Calculated properties

We ran DFT (PBEsol) on CoAlF6 (space group R-3) and found that its v$_{t}$ (polycrystal) is 3.557 km s⁻¹ and its θ$_{D}$ from the mean sound velocity is 509.0 K. When a (110) film of MgYPdAu (about 12 Å thick, with Ag for the outermost Au) is calculated with r2SCAN meta-GGA, the density of states within about 0.2 eV of the Fermi energy is 0.598 states/eV per atom. We ran DFT-LDA on Na$_{2}$NiPbO$_{4}$ (space group P2/m) and found that its largest local magnetic moment (spin contribution) is 1.500 Bohr magnetons. We ran DFT (PBEsol) on a (11-20) film of W2C (about 10 Å thick, with Nb for the outermost W) and found that its ⟨d$_{NN}$⟩ is 2.092 angstrom, its thickness d from the bottommost to the topmost atom is 9.281 angstrom and its nearest-neighbor distance between a substituted site and the rest of the film is 2.102 angstrom.